| Compound | Space group | System | Theory | Result |
|---|---|---|---|---|
| CSbV2 | P63/mmc, #194 | +4.5% equibiaxial strain in (0001) | HISS+SOC | N(E) within ~0.2 eV of E_F 0.423 states/eV per atom |
| GaInS3 | Cmc21, #36 | (010) in-plane biaxial strain of +2.4%, no out-of-plane cell relaxation | r2SCAN+D3(BJ) | average distance from each atom to its closest neighbor 2.349 Å; shortest bond length from S to its first coordination sphere 2.255 Å; longest S–X distance (X = first-shell neighbor) 2.721 Å |
| HgSiSe | P3m1 | - | DFT-LDA | volume per atom 20.5 A^3/atom |
| HgMg7S6Se2 | P3m1, #156 | - | SevenNet-l3i5 (machine-learned potential) | E_f -1.20 eV atom⁻¹ |